Formula  Theory  Remark  Result
gas-phase reaction MgCpCl → MgCp + Cl  r2SCAN-D4//PBE0-D3(BJ)  not checked against measurements  enthalpy of bond dissociation at 298 K 469.6 kJ/mol
gas-phase reaction ScEtCl2 → ScCl2 + Et  ωB97M(2)//PBE0-D3(BJ)  not checked against measurements  enthalpy of bond dissociation at 298 K 279.1 kJ/mol
gas-phase reaction B(nPr)Cl2 → BCl2 + nPr  r2SCAN-D4//PBE0-D3(BJ)  not checked against measurements  enthalpy of bond dissociation at 298 K 394.3 kJ/mol
the gas-phase reaction Si(NCO)4 → Si(NCO)3 + NCO  ωB97M-V//PBE0-D3(BJ)  not checked against measurements  enthalpy of bond dissociation at 298 K 521.1 kJ/mol; ΔG_rxn at 298 K and 1 bar 469 kJ/mol; ΔG_rxn at 500 K and 1 bar 432 kJ/mol; ΔG_rxn at 700 K and 1 bar 393 kJ/mol
gas-phase reaction B(nPr)3 → B(nPr)2 + nPr  CCSD(T)//PBE0-D3(BJ)  not checked against measurements  enthalpy of bond dissociation at 298 K 413.4 kJ/mol
the gas-phase reaction AsH2(NEtMe) → AsH2 + NEtMe  ωB97M(2)//PBE0-D3(BJ)  not checked against measurements  enthalpy of bond dissociation at 298 K 230.7 kJ/mol
gas-phase reaction AlMe2(OMe) → AlMe2 + OMe  r2SCAN-D4//PBE0-D3(BJ)  not checked against measurements  enthalpy of bond dissociation at 298 K 457.1 kJ/mol
gas-phase reaction GeMe4 → GeMe3 + Me  r2SCAN-D4//PBE0-D3(BJ)  -  enthalpy of bond dissociation at 298 K 312.0 kJ/mol